At the r²SCAN+rVV10 level, a (20-1) slab of C8H14N2O9Sr [C2/c] (outermost layer O (out of H2O), subsurface C, C, H2O, HO2, C, H, N, HO, C, SrC2H4O, C, HO, N, H, C, HO2, H2O, C, C, H2O and HO2, from the bulk band edges) shows an ionization potential (IP) of 6.7 eV.